Simulation summary

wurtzite GaN (P63mc), Cd on Ga's site next to Ge on Ga's site, charge 0
functional: r2SCAN
remark: such values missed their lab check, which had only other elements
Ga 2p binding energy shift relative to defect-free bulk in the initial-state approximation (single atom 2.8 Å from the defect centre): 0.03 eV
initial-state chemical shift of the Ga 2p binding energy with respect to the defect-free host, averaged over 4 atoms located 4.2 Å from the center of the defect: 0.22 eV
initial-state ΔE_B(Ga 2p), defective minus perfect crystal, for a single atom 4.8 Å from the defect centre (lower signed value of 2 site types there): -0.23 eV
Ga 2p BE(defective) − BE(pristine), initial state only, single atom, higher-valued of 2 kinds of site at 4.8 Å from the defect centre: 0.17 eV